Simulation summary

Formula, Space group, System, Method, Remark, "Initial-state Sn 3d BE shift vs. the perfect crystal (avg. of 2 atoms, 3.2 Å from defect center) [eV]", "Initial-state Sn 3d BE shift vs. the perfect crystal (avg. of 3 atoms, 3.7 Å from defect center) [eV]"
rutile SnO2, P42/mnm, "Ti on Sn's site, charge 0", r2SCAN, "such values missed their lab check, which had only other elements", 0.07, 0.00